Compound & Symmetry & System & Functional & Remark & Result \\
\hline
HfZrO4 & Pc & interstitial Ca, an ordered alloy, in the lowest form on its migration path & DFT (r2SCAN) & depends on the cell's size; a rival form or path lies close; not checked against measurements & minimum eigenvalue of the elastic dipole tensor P(q = +2), electron chemical potential at the VBM (positive for a defect that expands the host) 23.5 eV; intermediate principal value of the elastic dipole tensor (positive = expansive) for charge state +2, Fermi level at the VBM 27.0 eV; elastic dipole tensor, max. principal value (q = +2, EF at VBM, > 0 for expansion) 30.4 eV \\
gaseous AuBr & - & name: gold monobromide & binary-encounter-Bethe (BEB) theory on Hartree-Fock orbitals with an ωB97M-V threshold & not checked against measurements; its ionization threshold is unsure; Hartree-Fock's electronic state may differ from DFT's & maximum total electron-impact ionization cross section 10.3 Å²; electron energy E_max at peak ionization cross section 66 eV \\
near-interfacial V_O in model 2 of an amorphous SiO2/InGaZnO4 bilayer, both layers amorphous & - & in the amorphous InGaZnO4, 3.2 Å away from interface 1 & HISS & one site in one model; shallow levels aren't counted; a nearby site is lower; a lower state of another sort isn't counted; a lower structure may be missing & q(EF = E_VBM), a-InGaZnO4 2 e; defect charge state with the Fermi level at the conduction band edge of amorphous InGaZnO4 0.00 e \\
hydroxylated monoclinic HfO2(-111), with 2.3 terminal OH and 2.3 bridging OH per nm² & - & band of the bend of OH bonded to two Hf (mixed with the W-O stretch of O bonded to W; the highest in wavenumber of 4 such; one mode per cell) at the reacting site after the step O-H* + WF6 → O-WF5* + HF, 1.3 nm² cell & r²SCAN+rVV10 & such values missed their lab check in r2SCAN+rVV10; the product may have lower forms & harmonic vibrational wavenumber ν̃ 993 cm⁻¹; harmonic vibrational frequency upon H-to-D isotopic substitution 731 cm⁻¹ \\
amorphous 1:3:2 indium-gallium-zinc oxide & - & O atom (bonded to 2 Ga and 1 Zn; 3.49 Å from the defect) at interstitial H (charge -1; as H on metal; nearest metals Zn at 1.7 Å, Zn at 1.7 Å, Ga at 2.8 Å, Ga at 3.0 Å and Ga at 3.4 Å) & LAK on r²SCAN geometries & such values missed their lab check; a learned potential made the glass; usually not the lowest form at this charge & ¹⁷O quadrupole coupling C_Q (eQV_zz/h) 6.01 MHz \\
α-cristobalite SiO2(101) with 4.9 Si-H per nm² & - & etch step (*O)3SiH + HF(g) → (*O)2SiHF + *OH (HF breaking the Si-O back bond), in-plane cell area of 1.63 nm² & RPBE//r²SCAN+rVV10 & r2SCAN+rVV10 missed its lab check on barriers & E_act (adsorbed reactants → TS) 1.17 eV; transition-state energy relative to the separated reactants 1.12 eV; Ea,rev 0.61 eV \\
gas-phase dissociative electron attachment e⁻ + AlH2(OSiMe3) → AlH(OSiMe3) + H⁻ & - & - & B2GP-PLYP-D3(BJ)//ωB97X-D3(BJ) & not checked against measurements & reaction threshold energy from thermochemistry at 0 K 2.99 eV \\
reaction MoH2F2(g) + e⁻ → MoH2F⁺(g, rearranged) + F⁻(g) + e⁻ & - & - & B2GP-PLYP-D3(BJ)//ωB97X-D3(BJ) & not checked against measurements; a ground state's spin is unsure & reaction threshold energy from thermochemistry at 0 K 10.11 eV \\
the gas-phase ion-pair formation e⁻ + SnCl2(OiPr) → SnCl2⁻ + OiPr⁺ (rearranged) + e⁻ & - & - & r²SCAN-D4//ωB97X-D3(BJ) & not checked against measurements & reaction threshold energy from thermochemistry at 0 K 5.47 eV \\
Ta_4 cluster on a 1T-HfS2 monolayer & - & - & r²SCAN+rVV10 & this method missed its lab check; reactions weren't searched for, so a lower one may exist & energy of the configuration with broken surface bonds relative to the lowest-energy intact one -2.04 eV \\
gas-phase reaction V(O)Et3 → V(O)Et2 + Et & - & - & a collision-limit estimate on ωB97M(2)//PBE0-D3(BJ) & not checked against measurements & log10(k∞,max/s⁻¹) at 200 °C -5.3; log10(k∞,max/s⁻¹) at 300 °C -1.1; log10(k∞,max/s⁻¹) at 400 °C 1.8 \\
diamond cubic Si & Fd-3m & vacancy of Si next to a vacancy of Si, net spin 0 μB at charge 0 and 1 μB at charge -1 & DFT (r2SCAN) & may be a broken-symmetry spin state; the spin is unsure; such values missed their lab check & free-to-bound emission linewidth at 0 K (electron capture in charge state 0) 0.09 eV; free-to-bound emission linewidth at 0 K (hole capture in charge state -1) 0.09 eV \\
unimolecular decomposition of the free LuF2 cation to F + LuF⁺ & - & - & ωB97M-V//ωB97X-D3(BJ) & not checked against measurements & ΔE_diss(0 K) 5.98 eV \\
InN & - & Cr_In center & hybrid DFT (HSE06) & a charge may not be stable; a further charge may be stable; this method missed its lab check & upper limit of the stable charge-state range 2 e \\
short-circuited LaNiO3/BaTiO3/LaNiO3 (001) capacitor with a tetragonal P4mm film and LaO-terminated electrodes & - & tFE = 17 cation layers, TiO2-terminated, cubic perovskite LaNiO3 strained to the FE lattice, sharp interfaces, single domain & spin-polarized r²SCAN+rVV10 on geometries relaxed without spin & the same calculation in HSE06 missed its lab check; carriers spilled into the film in r2SCAN+rVV10, so barriers and fields reflect a pinned band edge, not the interface & electron barrier height for polarization directed away from the interface 0.38 eV; conduction-band offset from the electrode Fermi level (P toward the interface) -0.31 eV; depth of the valence-band maximum below the electrode Fermi level (P away from the interface) 1.82 eV; hole SBH at the interface on the head side of the polarization vector 2.51 eV \\
pair of neutral Rb and Pt atoms in vacuum & - & lowest state found, head-on (180° c.m. scattering), c.m. energies & scalar-relativistic ωB97M-V & not checked against measurements & r_min(E = 300 eV) 0.950 angstrom; r_min(E = 1000 eV) 0.707 angstrom; r_min(E = 3000 eV) 0.518 angstrom \\
Al3Sc(111), Al/Sc-terminated: cyclo[C(CH2)CCHCHCH]* → cyclo[C(CH)CCHCHCH]* + H* & - & - & optB88-vdW//rev-vdW-DF2 & not checked against measurements & ΔE of reaction with adsorbates at infinite separation 0.04 eV \\
the gas-phase dissociative ionization e⁻ + N2H → NH + N⁺ + 2 e⁻ & - & parent molecule: diazenyl radical & PBE0-D3(BJ)//ωB97X-D3(BJ) & not checked against measurements; the neutral has a lower form & reaction threshold energy from thermochemistry at 0 K 20.73 eV \\
the aqueous cleavage of the Si-Si bond of SiH(GeH3)(SiH3)-SiH3 (a cluster model of SiGe) by F⁻ & - & 3 further explicit waters, etchant at 1 mol/L, associative path & ωB97M-V/SMD//B3LYP-D4 & this method missed its lab check & Gibbs free energy of activation ΔG‡ at 25 °C for the greatest climb from the reactants or any previously reached minimum 110.8 kJ/mol; log10(k_Eyring/s⁻¹) per bond at 25 °C with 1 mol/L etchant -6.6; decimal logarithm of the second-order Eyring rate coefficient per bond in dm³ mol⁻¹ s⁻¹ at 25 °C and infinite dilution -6.6 \\
bare Ru(0001) slab & - & reaction Hf(NEtMe)4 → C12H31HfN4* + H* (by C-H scission; Hf(NEtMe)4 = tetrakis(ethylmethylamido)hafnium) at a full inhibitor layer of acetylacetone (enol) (bound by Hacac → C5H7O2* + ½ H2; 2.5 per nm²), 1.57 nm² periodic slab, gas held at 10 Pa & transition-state theory on r²SCAN+rVV10 & not checked against measurements; a product has no bond to the surface, and might desorb; an unconfirmed saddle; assumes that the H is carried off; the inhibitors move aside, over an unknown barrier; with estimated vibrations & log10 of the net turnover frequency in s⁻¹ at 150 °C, neglecting competing reactions -12.2; log10 of the net turnover frequency in s⁻¹ at 250 °C, neglecting competing reactions -11.2; log10 of the net turnover frequency in s⁻¹ at 350 °C, neglecting competing reactions -10.5 \\
the gas-phase abstraction CoCl2 + SiH3 → CoCl + SiH3Cl & - & - & transition-state theory with Eckart tunneling on ωB97M-V//ωB97X-D3(BJ) & not checked against measurements; in ωB97M-V at 300 °C it's limited by collisions, so only an upper bound; part of the path wasn't followed, so the barrier may be higher; overstated, as the saddle lies below the reactants & log10(k∞/cm³ molecule⁻¹ s⁻¹) at 100 °C -9.4; log10(k∞/cm³ molecule⁻¹ s⁻¹) at 200 °C -9.3; log10(k∞/cm³ molecule⁻¹ s⁻¹) at 300 °C -9.3; log10(k∞/cm³ molecule⁻¹ s⁻¹) at 400 °C -9.2 \\
zinc-blende AlAs & F-43m & W on Al's site, charge +1, 2 unpaired electrons & DFT (r2SCAN) & - & W displacement from the ideal lattice site 0.01 angstrom \\
TiBr4* → TiBr3* + Br* on Si-terminated TiSi(210) (b < c < a) & - & - & rev-vdW-DF2 & this method missed its lab check & transition-state energy relative to the adsorbed reactant 0.13 eV; TS energy vs. gas-phase reactant -2.39 eV \\
adsorbed SiCl2F2 on Si-terminated TaSi2(10-12) & - & - & detailed balance with unit sticking on rev-vdW-DF2 & this method missed its lab check on binding energies & log10 of the desorption rate constant in s⁻¹ at 200 °C 13.1; log10 of the desorption rate constant in s⁻¹ at 300 °C 13.5; log10 of the desorption rate constant in s⁻¹ at 400 °C 13.8 \\